Simulation summary

formula  symmetry  case  theory  remark  calculated smallest direct gap [eV]
Ag4SrP2  R-3m  -  HISS  doubtful  0.206
alpha-Zr2N2S  -  -  HSE06  -  2.631
AlGaB2N4  R3m  +1% biaxial strain in (0001), no Poisson relaxation  HSE06  -  5.005
IrRbS2  R-3m  -  r2SCAN+rVV10  -  1.639